Computed values

r2SCAN+D3(BJ) gives Sb(Se) (site 4 of 5) in Hf₄S₂Se₅Te in Pm (1 out of 20) (remark: doubtful) a substitution energy of 2.93 eV.
rMS-RPBEl gives the (100) YbFe₄Ge₂ surface in P4₂/mnm (10.6 Å thick film) (remark: doubtful: it includes the strain energy of another functional's geometry) a surface energy of 1.48 J/m².
PET-OMat-S (machine-learned potential) predicts that a neutral Ge-on-Mo antisite in Nb4MoGe3 in C2/c (32-atom cell, from the pure elements) has a formation energy of 1.16 eV.
BEEF-vdW gives the (010) surface of ScSbTe3 in Pnma (4.2 Å film) an ionization potential of 5.58 eV.
DFT (PBEsol) predicts that a (0001) film of Fe2Co3 (about 10 Å thick ({111} on the underlying cubic axes), with Mn for the outermost Fe) (remark: doubtful) has a density of states within about 0.2 eV of the Fermi level of 1.637 states/eV per atom, a spin polarisation near the Fermi level of -24.53 % and a largest spin moment on one atom of 1.418 μB.
M11 gives BaSrPbS₄ in P2₁/m a calculated band gap of 6.60 eV.
TASK gives Bi(Pb) in FrPbF₃ in R3c (1 out of 6) a net spin moment of the cell of 1.008 μB and a largest spin moment on one atom of 0.444 μB.
r2SCAN-L predicts that Hf(Mo) (next to 4 Mo and 12 Ru) in Ti₃Mo₃Ru₇ in R3m (1 out of 12) has a density of states within about 0.4 eV of the Fermi level of 1.181 states/eV per atom.
vdW-DF2 predicts that Y₃RuAu₂ in P4/mmm (remark: doubtful: it includes the strain energy of another functional's geometry) has a formation energy of -0.79 eV per atom.
optB88-vdW predicts that AgAuGa₂Se₄ in I4̄ has a calculated gap between filled and empty levels of 0.000 eV.
HSE12s predicts that B(C) in Mg₂Sc₆C in Fm3̄m (1 out of 4) has a density of states within about 0.4 eV of the Fermi level of 0.727 states/eV per atom.
PET-OMat-S (machine-learned potential) predicts that the (100) Ag₄ZnIn₂ surface in C2/m (11.9 Å thick film) has a surface energy of 0.56 J/m².
WC predicts that Cu3Au-type Pt₃In has a density of states within about 0.4 eV of the Fermi level of 0.696 states/eV per atom.
DFT (LDA) predicts that the (110) V₃Al surface in P4/mmm (4.3 Å thick film) has a density of states within about 0.2 eV of the Fermi level of 1.520 states/eV per atom.
DFT (r2SCAN) predicts that neutral V(Al) (next to 6 Al, 3 Cu, 2 Ni and 3 Pt) in PtNiCuAl₃ in P3m1 (36-atom supercell, elemental reference states) (remark: doubtful) has a formation energy of 1.08 eV.
hybrid DFT (HSE06) predicts that WZn₆ in Fm3̄m (remark: doubtful) has a density of states within about 0.4 eV of the Fermi level of 0.413 states/eV per atom.